formula	space group	method	G [GPa]	E [GPa]
triclinic cupric tungstate	-	r2SCAN+U	58	151
Pd₆AgHg₅	P2/m, #10	r2SCAN	38	105
RhSi31B16P16	C2	r2SCAN	95	228
LaAsSe	Pnma, #62	r2SCAN	41	103
TiMo3Sb4O4F36	P1	r2SCAN+rVV10	10	25
Fe2NiGa	F-43m	r2SCAN	84	217
Zn₃TeS₂	Cmc2₁, #36	r2SCAN	31	81
Sc3GaO6	Ia-3	r2SCAN	82	216
Ni₄Zn₃Si	Im-3m, #229	r2SCAN	41	116
Ba₈Ca₈Mo₇TeF₅₆	P1, #1	r2SCAN+U	18	49
Ti₄PdZn	P4/mmm, #123	r2SCAN	59	155
YMnAl	Imma, #74	r2SCAN	52	125